formula  space group  method  result
TiZnSn intermetallic  Cmmm, no. 65  r²SCAN  interband ε2 (0.5 eV) 46; interband ε2 (0.75 eV) 33; interband ε2 (1 eV) 30; interband ε2 (1.25 eV) 23; interband ε2 (1.5 eV) 22; interband ε2 (2 eV) 22
Sr₂Pd₄GeSb₃  P4̄m2, no. 115  r²SCAN  interband ε2 (3 eV) 4.8; interband ε2 (5 eV) 7.2
Sr2RhIrSn4  Amm2  r²SCAN  interband ε2 (3 eV) 12; interband ε2 (5 eV) 6.9
lanthanum magnesium zirconium oxide (La₂MgZrO)  P4/mmm, no. 123  r²SCAN  interband ε2 (3 eV) 9.1; interband ε2 (5 eV) 3.3